Simulation summary

Formula & Space group & System & Theory & Remark & Result \\
\hline
AlB2 & P6/mmm & - & DFT-PBEsol & not checked against measurements & Fermi surface area (both spin channels included) 34.1 Å⁻²; average carrier speed at the Fermi level 15.1 ×10⁵ m/s; density of states at the Fermi level 0.125 states/(eV atom) \\
bare α-Al2O3(0001) & - & ordered monolayer of the phosphonic acid C8H19O3P (R-PO(OH)2 → RPO3H* + H*, R = octyl, H* on a surface anion) & rev-vdW-DF2 & this kind of calculation missed its lab check; at one density or more, protons moved, so the layer isn't quite the equation's product; at one density or more, includes a rearrangement of the surface & grafting density giving the lowest per-molecule energy (of 2.56, 3.41 and 5.11) 2.56 molecules/nm² \\
PO/Mo(321) & - & - & rev-vdW-DF2 & - & shortest O-Mo distance (adsorbate O, surface Mo) 2.15 Å; shortest P-Mo distance (adsorbate P, surface Mo) 2.38 Å; O–P bond length in the adsorbate 1.76 Å \\
appearance of Cl⁺ from gaseous SiClI2 under electron impact (co-products: SiI2 + 2 e⁻) & - & - & CCSD(T)//ωB97X-D3(BJ) & not checked against measurements & Eth (thermochemical, 0 K) 15.78 eV \\